DFT results

BiLaSr2O6 (space group C2/m) was studied in r²SCAN, where its mean Bader charge (Sr) equals 1.63 e, its mean Bader charge (La) equals 2.11 e, its mean Bader charge (Bi) equals 2.58 e and its mean Bader charge (O) equals -1.33 e.